{"compound": "initially adsorbate-free p(2×2) buckled-dimer Si₀.₅Ge₀.₅(100), bearing 9.8 adsorbed Cl atoms per nm²", "system": "1.23 nm² cell", "method": "HSE06//r²SCAN+rVV10", "remark": "a rebuilt layer, which a real surface needn't reach; one random arrangement of the alloy; r2SCAN+rVV10 missed its lab check on level shifts", "shift of the vacuum level from the unmodified surface (against the potential deep in the slab) [eV]": 0.42}
{"compound": "monoclinic ZrO2", "space_group": "P21/c", "system": "Al on Zr's site next to C on O's site, in its lowest form at each charge", "method": "DD-r²SCAN", "remark": "not checked against measurements", "relaxation volume (charge +1, Fermi level at the valence band top) [Å³]": -0.9, "relaxation volume (charge +1, Fermi level at the conduction band bottom) [Å³]": -0.6, "slope of the formation energy with tensile biaxial strain in the (001) plane (charge +1, Fermi level at the valence band top) [meV/%]": -84, "slope of the formation energy with tensile strain under uniaxial stress along [100] (charge +1, Fermi level at the valence band top) [meV/%]": -76}
{"compound": "4H-silicon carbide", "space_group": "P6₃mc, no. 186", "system": "O-S pair (Oᵢ–S_C), 4H polytype, charge +1, spin 1/2, on the quasi-cubic site of C, about C1 symmetry, nucleus: Si with 4 C at 1.81 to 1.89 Å, 1.81 Å from the atom with the most spin", "method": "PBEsol on HSE06 geometries", "remark": "this charge is never the stable one; the isotropic part lacks core polarization", "isotropic ²⁹Si hyperfine coupling a [MHz]": 21.3, "axial ²⁹Si hyperfine coupling b (A∥ = a + 2b) [MHz]": -1.03}
{"compound": "V_O near the a-Al₂O₃/1L-WSe₂ interface", "system": "3.8 Å into the amorphous Al2O3 from interface 2, at a site bonded to 3 Al", "method": "r²SCAN+rVV10", "remark": "one site in one model; one charge is only metastable; not converged with the cell's size; a lower structure may be missing; the same calculation in HSE06 missed its lab check", "transition level above valence band of monolayer WSe2 (+2/+1) [eV]": 1.86}